Calculated properties

MgAg2Cl2Br2 (space group Cmmm)
functional: vdW-DF2
mean electron effective mass: 0.29 electron masses

Rh4CuAl5 (space group P4/mmm), -2.4% biaxial strain in the (001) plane
functional: SOGGA11
energy relative to the unstrained cell: 14.94 meV/atom
mean in-plane stress, positive in tension: -6.747 GPa

Ti3NbCo4 (space group R-3m)
functional: PBEsol+DMFT
calculated band gap: 0.0 eV

NiPd2Co5 (space group R3m)
functional: r²SCAN
remark: doubtful: the average over energy may be far from the value at the Fermi level itself, and can even change the other way
density of states within about 0.2 eV of the Fermi level: 0.906 states/eV per atom